Computed values

We ran r²SCAN+rVV10 on ferroelectric orthorhombic (Pca2_1) Hf₀.₅Zr₀.₅O₂ with 1.56% uncompensated oxygen vacancies (per O site) ((111)-oriented film at +2% epitaxial strain, biaxial, one Hf₁₆Zr₁₆O₆₃ special quasirandom structure, uniform switching in which polar layers become spacers and vice versa) (remark: another path to the same state is lower) and found that its volume per cation site (at the transition state) is 35.68 Å³ and its theoretical band gap (at the transition state) is 1.69 eV. We ran HSE06 ΔSCF on r²SCAN+rVV10 geometries on an O atom (in C3H11AlNO3; bonded to H and O; accepting an H bond from O) of the adsorbed product of the step O-AlH2(NMe3)* + O3 → O-AlH(NMe3)(OOOH)* (earlier: AlH3(NMe3) binds at O-H and loses H as H2) on silanol-terminated SiO₂ (α-cristobalite, (101) face) with 4.9 single ≡Si–OH sites per nm² (coverage 0.61 × 10¹⁴ cm⁻²) (remark: not checked against measurements; the product may have lower forms; less sure, as electrons probably drifted into a level that the hole pulls down) and found that its core-level O 1s binding-energy shift (relative to O bonded to O in gaseous O3) is -1.14 eV. We ran HSE06 on r²SCAN geometries on an O atom (bonded to 2 In and 1 Ga; to 3 In and 1 Ga without the defect; 2.80 Å from the defect) at an O vacancy (charge +2; the missing O was bonded to 1 In and 2 Ga; nearest metals Ga at 2.6 Å, In at 2.7 Å, In at 2.9 Å, Ga at 2.9 Å and Ga at 3.5 Å) in amorphous In-Ga oxide (In:Ga = 2:1) (remark: such values missed their lab check; a learned potential made the glass; includes a lasting rearrangement of the glass) and found that its quadrupole coupling C_Q of ¹⁷O is 5.22 MHz. We ran vdW-DF2 on SiH₃(NiPr₂)/Cu(100), clean surface (non-dissociative adsorption, θ = 0.99 nm⁻²) (remark: the same calculation in r2SCAN+rVV10 missed its lab check; at best metastable, as a reacted form is lower in r2SCAN+rVV10) and found that its adsorption energy (negative if bound) is -0.59 eV.